{"formula": "Rb2MgBr4", "sg": "P21/m", "xc": "HSE06", "calculated minimum direct band gap [eV]": 5.31, "calculated E_g (with SOC) [eV]": 5.24}